Simulation summary

Compound, Case, Functional, Remark, "Trap energy above the monoclinic HfO₂ valence band, +2/0 transition [eV]"
an O vacancy near the interface of monoclinic HfO2(001) on amorphous SiO2, 0.2 Å into the monoclinic HfO2 from interface 1, DFT-HSE06, one site in one model; the defect moves or rebonds away from this site; this method missed its lab check, 4.54